DFT results

compound  space group  case  method  remark  result
silicon solute at the Σ9 (221)[11̄0] coincidence-site-lattice symmetric tilt boundary in bcc tungsten  -  one solute atom per 0.90 nm²  r²SCAN  not checked against measurements  FS segregation energy with the solute in its most stable site on either fracture surface, substitutional site in bulk W as zero (negative = bound) -2.47 eV
zircon-type ZrSiO₄  -  La_Zr-V_O, charge +2, spin 1/2, about C1 symmetry, nucleus: O with 1 Si at 1.65 Å and 2 Zr at 2.12 to 2.88 Å, with the most spin  HSE06  the defect's images may have set the spin's place  smallest-magnitude principal value of the ¹⁷O hyperfine tensor 38.4 MHz; ¹⁷O principal hyperfine coupling constant (middle by magnitude) 39.4 MHz; principal component of A(¹⁷O) with the largest absolute value -244 MHz; core-polarization contribution to the ¹⁷O isotropic hyperfine coupling constant 79.7 MHz
a 3-atom Co cluster on bare Ge(100), with buckled dimers (p(2×2))  -  lowest form found, including any reaction with the surface  rev-vdW-DF2  the same calculation in r2SCAN+rVV10 missed its lab check; may include a change of the surface itself; an atom lies within the surface; includes the cost of raising sunken adatoms to the surface; it reacts with the surface, and a lower structure may well be missing  binding energy per atom relative to isolated adatoms (positive = bound) 0.08 eV
Ga-Zn-O in the amorphous phase (Ga:Zn at. ratio 1:1)  -  O atom (bonded to 2 Ga and 1 Zn at 1.83 to 1.90 Å), defect-free, quenched sample 4  r²SCAN with semicore states  such values missed their lab check; a learned potential made the glass  electric quadrupole coupling constant C_Q of the O-17 nucleus 5.07 MHz
Si dangling bond (backed by three C) with added OH near the interface of Al2O3 on 4H-SiC(0001)  -  0.9 Å into the 4H-SiC from interface 1, the Si face, (0001), of 4H-SiC against Al2O3  HSE06  one site in one model; the site was built around H, so may be tight; a lower structure may be missing; the passivant also bonds to other atoms; its depth differs with its charge; not checked against measurements  passivation reaction energy (negative if exothermic) exchanging atoms with O2 molecules and H2 molecules (Fermi level at mid-gap of 4H-SiC) -4.47 eV; passivation energy E_pass (H₂O in, 1/2 H₂ out, negative = exothermic) at midgap Fermi level of 4H-SiC -1.86 eV
hydrogenated amorphous silicon carbonitride (SiCN:H) with 21% H (modelled as Si46N32C26H28)  -  reaction Si-H + HBr → Si-Br + H2 of one molecule with one Si-H bond, at one 1.49 Å bond picked as typical, with the attacked Si bonded to 1 H, 1 N and 2 C, and the leaving H to 1 Si, with the molecule beside it, before it reacts  r²SCAN+rVV10  the glass is a bond-switching model  distance of the departing hydrogen atom from the attacked silicon atom 1.46 Å; distance between the attacked Si and the Br of the molecule 3.15 Å; d(Br_molecule–H_transferred) 1.44 Å; separation between the leaving and transferred hydrogen atoms 1.92 Å
surface reaction CHCNH₂* → CHCNH* + H* over θ-CuAl₂(101) (Al/Cu termination)  -  -  harmonic transition-state theory on RPBE//rev-vdW-DF2  the surface itself rearranges  log10 of the forward rate constant in s⁻¹ at 200 °C -2.4; log10 of the forward rate constant in s⁻¹ at 300 °C 0.1; log10 of the forward rate constant in s⁻¹ at 400 °C 2.0; log10 of the reverse rate constant in s⁻¹ at 300 °C, per site at unit coverages 4.0; common logarithm of the reaction probability per molecule striking the surface from the gas at 300 °C -2.5
Ru_i in amorphous SnO₂  -  charge 0, mean over cells' lowest sites  r²SCAN  a learned potential made the glass; charge or spin leaves the guest in some cells  net Bader charge of Ru 1.19 e; N↑ − N↓ 1 Bohr magnetons
AsH3 adsorbed on bare Cu(100)  -  coverage 0.99 per nm², intact  r²SCAN+rVV10  this method missed its lab check  E_slab+ads − E_slab − E_ads,free -0.82 eV
tantalum silicide (TaSi₂)  P6₂22  vacancy-mediated migration of palladium, on Si's site, paired with a vacancy of Si  r²SCAN  -  palladium Bader net charge in the minimum-energy state -0.73 e; magnetic moment of Pd in the lowest-energy state 0 Bohr magnetons; ΔV_rel (ground state) 3.1 Å³; nearest palladium-silicon separation in the lowest-energy state 2.56 Å; nearest palladium-tantalum separation in the lowest-energy state 2.67 Å
Li_i in amorphous TeO₂  -  charge +1, Fermi level at mid-gap, mean over cells' lowest sites  r²SCAN+rVV10 on r²SCAN geometries  not checked against measurements; a learned potential made the glass  solution energy with bulk lithium as the reference state -2.93 eV; solution energy with a gas-phase Li atom as reference -4.55 eV
non-crystalline In–Ga–Zn oxide with [In]:[Ga]:[Zn] = 2:1:3  -  Zn atom (bonded to 4 O; to 5 O without the defect; 2.53 Å from the defect) at interstitial H (charge -1; as H on metal; nearest metals Zn at 1.7 Å, Zn at 1.7 Å, Zn at 2.5 Å, Zn at 2.7 Å and In at 3.0 Å)  r²SCAN  not checked against measurements; a learned potential made the glass; usually not the lowest form at this charge; includes a lasting rearrangement of the glass; without the cell's charged background, about 0.2 eV higher per unit of positive charge; with the core hole its sign may differ  Zn 1s binding energy shift in the initial-state approximation, relative to the Zn mean in the pristine film 0.34 eV; defect-induced initial-state shift in the Zn 1s binding energy of the same atom 0.57 eV
hydroxylated wurtzite ZnO(0001) (5.6 bridging OH/nm²)  -  surface Zn atom (bonded to 4 O; 1.3 Å below the adsorbate-free surface's top heavy atom; one of 2 alike) beside the adsorbed product of the step O-ZnEt* + N2O → O-Zn(OEt)* + N2 (earlier: ZnEt2 binds at O-H and loses Et as C2H6), coverage 0.92 per nm²  r²SCAN on r²SCAN+rVV10 geometries  the slab has an unscreened polarization field; the product may have lower forms  Bader charge on Zn in the ground state 1.28 e; Bader charge of Zn with the core hole (hole charge included) 1.82 e; range of initial-state Zn 2p3/2 core-level shifts among like atoms (max − min) 0.23 eV
molybdenum silicide (MoSi₂)  I4/mmm  cleavage through a sheet of In on Si sites in the (001) plane, C11b structure, 2.44 In per nm² or 1 per 4 primitive cells of the plane, neutral cell, cut between atomic planes 1.33 Å apart, with Si outermost on both sides, with In in the crystal before cleaving  r²SCAN  -  In Bader charge 0.28 e; d_min(In-Si) 2.677 Å; out-of-plane expansion at the sheet 0.14 Å
uncovered Ag(111) surface  -  reaction ZnEt2 → ZnEt* + Et* (dissociative adsorption), 1.15 nm² cell  r²SCAN+rVV10  -  zero-point correction to Ea from the adsorbed state 0.00 eV; ZPE correction to the transition state energy, referenced to the separated reactants -0.03 eV; ZPE(adsorbed state before reaction) − ZPE(separated reactants) -0.03 eV; change in zero-point energy from the separated reactants to the product -0.02 eV
perovskite-type CaTiO₃ in which neodymium replaces 4 of the calcium atoms and aluminum replaces 4 of the titanium atoms in 8 formula units  -  one quasi-random cell, stress-free, space group P1, pseudocubic axes a ≤ b ≤ c  PBEsol on r²SCAN+rVV10 geometries  this method missed its lab check  optical relative permittivity parallel to a 5.19; high-frequency relative permittivity ε∞ in the b direction 5.20; electronic (ion-clamped) permittivity along c 5.27
BN  F4̄3m  Si_B-Si_B, charge +1, spin 1/2, about C2v symmetry, nucleus: N with 4 B at 1.57 to 1.58 Å, 2.93 Å from the atom with the most spin  r²SCAN on HSE06 geometries  in a test radical the isotropic part was over 25% off the all-electron value  isotropic ¹⁴N hfcc 8.76 MHz; ¹⁴N anisotropic hyperfine constant b (A∥ = a + 2b) 0.83 MHz
In-Ga-O in the amorphous phase (In:Ga at. ratio 1:5)  -  O atom (bonded to 1 In and 2 Ga at 1.80 to 2.18 Å) (the 2nd highest in coupling of 3 such), defect-free, quenched sample 4  r²SCAN with semicore states  such values missed their lab check; a learned potential made the glass; the sign means little, as η is near 1  electric quadrupole coupling constant C_Q of the O-17 nucleus 5.23 MHz
quartz (SiO₂)  P3₂21  Al_Si-Ga_Si, charge -1, spin 1/2, about C1 symmetry  PBEsol on HSE06 geometries  -  total spin-up minus spin-down population of the Al atoms -0.01 electrons; total spin-up minus spin-down population of the Ga atoms -0.01 electrons; total spin-up minus spin-down population of the O atoms 1.01 electrons; total spin-up minus spin-down population of the Si atoms 0.00 electrons
bare (110) face of GaAs  -  F atom (bonded to W; one of 6 alike) of intact adsorbed WF6, coverage 0.74 per nm²  r²SCAN ΔSCF on r²SCAN+rVV10 geometries  its lab check passed, but had no case like this; less sure, as electrons probably drifted into a level that the hole pulls down  F 1s BE (vs. E_vac of the adsorbate-free surface, one-point calibration to experiment) 690.11 eV
AlSb (F-43m) with Sn on 3.12% of the Al sites (5.4×10²⁰ cm⁻³)  -  periodic array of neutral dopants, at the undoped r2SCAN+rVV10 lattice, no spin-orbit coupling  TASK on r²SCAN geometries  not checked against measurements  calculated average energy above Ev of the dopant-induced gap band in the minority-spin channel 1.91 eV; calculated lower edge of the spin-down (minority) in-gap impurity band relative to EV 1.58 eV; calculated in-gap impurity band (IB) upper edge for minority spin (VBM = 0) 2.01 eV; occupancy of the minority-spin in-gap impurity band 8 %; weight of the minority-spin in-gap impurity states on the Sn site 21 %; in-gap IB weight on the NN atoms of Sn (minority spin, ↓) 51 %
nickel silicide (Ni₂Si)  Pnma  vacancy-mediated migration of calcium, on Ni's site, paired with a vacancy of Ni, axes b < a < c  RPBE on r²SCAN geometries  not checked against measurements  solute–vacancy binding enthalpy at 0 K (positive when the pair is bound) 0.45 eV
adsorbed SiH₂Cl₂ on the silicon-terminated (111) surface of NiSi₂ already bearing 7.8 CO per square nanometer  -  1.15 nm² cell  RPBE//rev-vdW-DF2  the same calculation in rev-vdW-DF2 missed its lab check on clean surfaces; the surface itself rearranges; the layer rearranges into a lower form than its reference; an adsorbed state may be short-lived; the layer has a lower arrangement that the search missed; the layer is metastable  chemisorption or physisorption energy (negative if bound) 0.25 eV; coverage-induced change in adsorption energy from the clean surface (positive if weaker) 0.06 eV
LaCl₃ (101̄0) surface  -  reaction La(NH2)2* + Cl* → La vacancy + LaCl(NH2)2(g) at a top La atom (originally bonded to 8 Cl), 1.96 nm² cell  RPBE//r²SCAN+rVV10  not checked against measurements  ΔE_des of the etch product 2.56 eV